First-principles data

formula & symmetry & case & theory & remark & result \\
\hline
Ni$_2$CoHfSi$_4$ & Pm & +2% uniaxial deformation along [100], cell otherwise fixed & DFT-PBEsol & - & density of states within about 0.2 eV of the Fermi level 0.434 states/eV per atom; energy relative to the unstrained cell 2.994 meV/atom; uniaxial stress, positive in tension 3.880 GPa \\
Ag3CdNiSe4 & P-43m & +1% uniaxial strain along [001], other dimensions held & DFT (LDA) & - & density of states within about 0.2 eV of the Fermi level 0.778 states/eV per atom; spin polarisation near the Fermi level 0.24 %; largest spin moment on one atom 0.595 μB \\
YP & Fm-3m & - & DFT-PBE & - & density of states within about 0.2 eV of the Fermi level 0.105 states/eV per atom; shear modulus (Hill average) 59.61 GPa; Young's modulus (Hill average) 145.4 GPa; elastic constant C11 201.7 GPa; elastic constant C12 28.67 GPa; elastic constant C44 46.28 GPa \\
MoTaN & P4/nmm & - & DFT-PBE & - & density of states within about 0.2 eV of the Fermi level 0.273 states/eV per atom \\
hcp La & P63/mmc & +2.4% uniaxial strain along [11-20], other dimensions held & r2SCAN+D3(BJ) & - & density of states within about 0.2 eV of the Fermi level 1.863 states/eV per atom; mean Fermi velocity 3.624 10⁵ m/s; energy relative to the unstrained cell 2.818 meV/atom; uniaxial stress, positive in tension 1.007 GPa \\
PbLiGe & P6$_3$/mmc & - & DFT (LDA) & doubtful & density of states within about 0.2 eV of the Fermi level 0.392 states/eV per atom \\
ReSnSe$_4$ & P-6m2 & [11-20], [1-100] shear strain component = +1.2% & optB88-vdW & - & density of states within about 0.2 eV of the Fermi level 0.565 states/eV per atom; energy relative to the unstrained cell 0.254 meV/atom; shear stress 0.281 GPa \\
B27 TiSi & - & -1.5% biaxial strain parallel to (001) & DFT-PBE & - & density of states within about 0.2 eV of the Fermi level 0.315 states/eV per atom; energy relative to the unstrained cell 7.287 meV/atom; mean in-plane stress, positive in tension -5.050 GPa \\
PbZnSSe & P4/mmm & at 4 GPa & DFT-r2SCAN & - & density of states within about 0.2 eV of the Fermi level 0.182 states/eV per atom; mean Fermi velocity 7.730 10⁵ m/s \\
WIrO$_5$ & Amm2 & - & r2SCAN+D3(BJ)-ATM & - & density of states within about 0.2 eV of the Fermi level 0.231 states/eV per atom \\
L12 Co$_3$W & - & - & DFT-PBE & - & density of states within about 0.2 eV of the Fermi level 0.649 states/eV per atom; mean Fermi velocity 2.402 10⁵ m/s; spin polarisation near the Fermi level -19.89 %; largest spin moment on one atom 0.317 μB \\
InVP2Br2 & P-6m2 & -1% uniaxial strain along [1-100] & DFT (LDA) & - & density of states within about 0.2 eV of the Fermi level 0.533 states/eV per atom; energy relative to the unstrained cell 0.391 meV/atom; uniaxial stress, positive in tension -0.582 GPa \\
ordered InSbP$_{0.5}$As$_{1.5}$ & Pmm2 & - & DFT-PBEsol & - & density of states within about 0.2 eV of the Fermi level 0.280 states/eV per atom \\
Cu$_3$Au$_7$ & C2 & +3% biaxial strain parallel to (100) & DFT-r2SCAN & doubtful: the k-mesh, or the interpolation on it, may be too coarse & density of states within about 0.2 eV of the Fermi level 0.329 states/eV per atom \\
AlMo & Cmmm & lattice parameters set to TaAl values & revPBE & - & density of states within about 0.2 eV of the Fermi level 0.886 states/eV per atom; mean Fermi velocity 5.317 10⁵ m/s \\
Al$_2$B$_3$N$_4$P & R3m & - & PBE+D3(BJ) & - & density of states within about 0.2 eV of the Fermi level 0.063 states/eV per atom \\
B$_2$NAs & C2/m & -3% biaxial strain parallel to (001) & DFT-r2SCAN & - & density of states within about 0.2 eV of the Fermi level 0.105 states/eV per atom \\
PtTiHfSe$_6$ & P3m1 & +3% biaxial strain parallel to (0001) & DFT (LDA) & doubtful & density of states within about 0.2 eV of the Fermi level 0.286 states/eV per atom \\
Mn3Ge & Pm-3m & - & PBE+rVV10L & - & density of states within about 0.2 eV of the Fermi level 1.082 states/eV per atom; mean Fermi velocity 1.942 10⁵ m/s; spin polarisation near the Fermi level 57.95 % \\
ordered NiGe$_{0.5}$Si$_{0.5}$ & P2$_1$/m & -0.8% biaxial strain parallel to (100) & DFT (LDA) & - & density of states within about 0.2 eV of the Fermi level 0.285 states/eV per atom \\
CoCsCl$_3$ & P6$_3$/mmc & spin-paired calculation & r2SCAN+rVV10 & - & density of states within about 0.2 eV of the Fermi level 1.168 states/eV per atom \\
WCrTe4 & P-6m2 & - & rev-vdW-DF2 & - & density of states within about 0.2 eV of the Fermi level 0.409 states/eV per atom; spin polarisation near the Fermi level 68.23 %; largest spin moment on one atom 2.291 μB \\
Pb2TiTaO6 & P4/mmm & - & PBE+U & - & density of states within about 0.2 eV of the Fermi level 0.334 states/eV per atom \\
Ge2Pb3C3Sn2 & R3m & - & DFT-r2SCAN & - & density of states within about 0.2 eV of the Fermi level 0.217 states/eV per atom \\